DFT results

Q: What does HSE06 give for substitutional P on the Te site in HgCd2MgTe4 (I-4) (1/16 substitution) (remark: doubtful: a missing or small moment may come from starting with too little spin, or none)?
A: The calculated energy gap between occupied and unoccupied states is 0.000 eV.

Q: What does r2SCAN give for K4CuAgSbBi (Cm)?
A: The m_h* (harmonic average over directions) is 1.394 m₀, the G_VRH is 9.02 GPa, the isotropic Young's modulus in the Voigt–Reuss–Hill (VRH) scheme is 23.32 GPa, the ΔE_mix vs. Amm2 K4Cu2SbBi and Amm2 K4Ag2SbBi is 1.974 meV atom⁻¹, the Poisson's ratio (Voigt–Reuss–Hill average) is 0.293 and the polycrystalline longitudinal sound velocity is 2.773 km/s.

Task: estimate the PET-OMat-S (machine-learned potential) result for substitutional Mo on the In site in chalcopyrite InCuTe2 (1/8 substitution).
Answer: ΔE_sub 2.6 eV

Q: What does WC give for Ca4TeSF4 (Cmmm) (remark: doubtful: it includes the strain energy of another functional's geometry)?
A: The ΔE_mix vs. I4/mmm Ca2TeF2 and I4/mmm Ca2SF2 is 22.25 meV atom⁻¹.

Q: What does MS0 give for the (100) facet of Ag2KPSe4 (I-42m) (10.3 Å thin film)?
A: The calculated band-gap energy is 1.4 eV.

Task: estimate the r2SCAN result for neutral Co on the Pd site in Co2PtPdGe2 (P4mm) (24-atom supercell).
Answer: average DOS within approximately ±0.4 eV of the Fermi level 0.509 states/eV per atom, spin polarisation in the vicinity of the Fermi level -51.58 %, net spin magnetic moment per cell 8.44 Bohr magnetons and maximum local spin moment 1.498 Bohr magnetons

Q: What does HSE06 give for the (111) facet of Ti3Te (Pm-3m) (11.8 Å thin film) (remark: doubtful: it includes the strain energy of another functional's geometry)?
A: The surface energy σ is 1.4 J/m².

Task: estimate the PBEsol result for the (100) facet of Ag5SF4 (I4/m) (7.8 Å thin film).
Answer: average DOS within approximately ±0.2 eV of the Fermi level 0.411 states/eV per atom